DFT results

formula; case; functional; remark; +7/+5 transition level above the VBM of bixbyite In2O3 [eV]; +5/+3 transition level above the VBM of bixbyite In2O3 [eV]
near-interface C_O after H addition in a stack of amorphous Al2O3 on (001)-oriented bixbyite In2O3; 6.2 Å past interface 1 into the bixbyite In2O3; r2SCAN meta-GGA; "one site in one model; the passivant doesn't stay bonded at the defect; includes a wider rearrangement of the stack; an unsure charge correction; its depth differs with its charge; the same calculation in HSE06 missed its lab check"; 1.15; 1.32